Simulation summary

At the DFT-r2SCAN level, Mn (space group C2/m) shows a Curie Weiss temperature of -1820 K.
At the DFT-r2SCAN level, OsFeSr2O6 (space group Fm-3m, cubic) shows a Curie Weiss temperature of -451 K.